{"formula": "amorphous InGaZnO4", "case": "reaction In-O + H2O → In-OH + H-O of one molecule with one In-O bond, mean over 3 typical bonds", "xc": "r2SCAN+rVV10", "remark": "barely checked against measurements; a learned potential made the glass; probably about 0.2 eV too low, to judge by coupled cluster on molecules; the search is unsure in glasses with a metal; at some sites the attacked bond doesn't fully break; a higher saddle may lie on the way; at some sites a higher saddle may lie on the way", "transition-state energy relative to the gas-phase molecule and pristine glass [eV]": 1.13}